We ran GGA-PBE on monoclinic PdIn$_2$Cu$_3$Sn$_2$ intermetallic in No. 6 and found that its average distance from the In site to its 12 nearest neighbors is 3.167 angstrom.
When monoclinic ordered Al$_{0.5}$In$_{0.5}$Cu in No. 10 is calculated with GGA-PBE, the average distance from the In site to its 12 nearest neighbors is 2.861 angstrom.